* clean (0001) surface of ruthenium, intact adsorbed SiMe3(NMe2), 0.99 nm⁻² coverage: r2SCAN on r2SCAN+rVV10 geometries work function with the adsorbate 3.49 eV
* Mo(110)-(2×1) with 0.5 ML of O in threefold hollow sites, reacted ZrCp(NMe2)3 (split into C9H17N2Zr (on Mo and O) and C2H6N (on Mo)), 0.89 nm⁻² coverage: r2SCAN on r2SCAN+rVV10 geometries (remark: other products may be lower) work function with the adsorbate 3.51 eV